Calculated properties

1. Ti2Ni2IrPtGa2 in Pm, #6: r2SCAN net magnetization 0.011 T, spin polarization P at the Fermi energy -2 %
2. LiPu2N3 in Immm: r2SCAN net magnetization 1.09 T
3. Cu2AuF8 in P-1, #2: r²SCAN+rVV10 net magnetization 0.25 T, spin polarization P at the Fermi energy -100 %
4. TiV2Ru3 in P4/mmm, #123: r2SCAN net magnetization 0.20 T, spin polarization P at the Fermi energy 55 %